ZnIn2TeSe3 (P1), Te vacancy, in the growth that favours it most
functional: r2SCAN+rVV10 with HSE06 band edges
formation energy ΔEf with the Fermi level at the center of the bandgap: 1.55 eV

Sc6C2NS3 (C2/m), (131) surface, ending in 3 Sc over C2NS3
functional: r²SCAN
γ_surf: 0.96 J m-2

Al6 Ba2 O11(0 0 1) (#58), top layer AlO2 (out of AlO4), then Ba4Al2O6, from the bulk band edges
functional: HSE
E_vac − E_CBM: 0.10 eV

Cd1 Se4 Zn3 (#215), Se on the Cd site
functional: HSE
remark: further charges may be stable
(2+/1+) charge transition level above the VBM: 0.28 eV
(2+/1+) charge transition level below the CBM: 1.81 eV
(1+/0) charge transition level above the VBM: 0.61 eV
(1+/0) charge transition level below the CBM: 1.49 eV
(0/2-) charge transition level above the VBM: 1.88 eV
(0/2-) charge transition level below the CBM: 0.22 eV